First-principles data

Mg3Ca2Ba in P4/mmm, No. 123 | DFT (r2SCAN) | bare plasma frequency ω_pl: 3.91 eV | rms electron group velocity at E_F: 4.50 ×10⁵ m/s | ρ·λ: 17.3 ×10⁻¹⁶ Ω m² | smallest principal plasma frequency: 3.28 eV | largest intraband plasma frequency: 4.19 eV | ρ × λ (best axis): 15.1 ×10⁻¹⁶ Ω m²
Sn3Zr2Sc4C3 in C2/c, No. 15 | DFT (r2SCAN) | average QTAIM charge of Sc: 1.61 e | average QTAIM charge of Zr: 1.69 e | average QTAIM charge of Sn: -1.04 e | average QTAIM charge of C: -2.24 e